Computed values

monoclinic As2O2S [C2] by LDA (remark: doubtful: it includes the strain energy of another functional's geometry) => ΔH_mix relative to As2O3 (C2) and As2S3 (C2) 59.47 meV atom⁻¹